Computed values

Nd2O2(CO3) in Cmcm
functional: r2SCAN
volume per atom: 13.6 A^3/atom

PbHfO3 in R-3c
functional: r²SCAN+U
magnetic moment: 0.00 μB per atom

K3TaTe4 in Pnma
functional: r²SCAN+rVV10
shear modulus μ: 6 GPa
Young's modulus: 17 GPa

TaNi7P2 in I4/mmm, (0 0 1) surface
functional: RPBE
RPBE ΔE_ads(*H): -0.52 eV
RPBE ΔE_ads(*S): -1.61 eV
hydrogen adsorption energy minus sulfur adsorption energy calculated with the RPBE functional: 1.09 eV

NaCl-type CdS, (1 0 0) surface
functional: r²SCAN+rVV10
surface energy per unit area: 0.55 J m⁻²

Sc3RuBr4 in P21/m
functional: r²SCAN+rVV10
shear modulus μ: 14 GPa
Young's modulus: 34 GPa

K8Sc9Zr18O18N18 in P3m1
functional: r2SCAN
volume per atom: 13.1 A^3/atom

CuZn32Te32 in R3m
functional: r2SCAN
remark: the magnetic order is undecided
maximum local magnetic moment: 0.12 μB
saturation magnetic polarisation J_s: 0.01 T
spin polarization ratio at the Fermi energy (absolute value): 51 %

Mo8Si15As in P4mm
functional: r2SCAN
volume per atom: 13.5 A^3/atom

Ba4Sn3O10 in I4/mmm, (001) surface
functional: r2SCAN
E_vac − E_VBM: 3.92 eV

ScNi4Si in Cmmm, (1 1 0) surface
functional: RPBE
RPBE molecular adsorption energy of N2: -1.24 eV

Sr2Bi2W3SiO16 in P-4
functional: HSE06
calculated E_g^dir: 4.56 eV
calculated band gap in the presence of spin-orbit coupling: 4.09 eV

Re5Al8 in I4/m
functional: r2SCAN
heat of formation: -0.13 eV atom⁻¹

Rh15IrAs8 in P-42m
functional: r2SCAN
volume per atom: 15.4 A^3/atom

Y2Nb2O7 in I41md
functional: r2SCAN
magnetic moment: 0.00 μB per atom

PbVO4 in C2/c
functional: r²SCAN+U
shear modulus μ: 26 GPa
Young's modulus: 67 GPa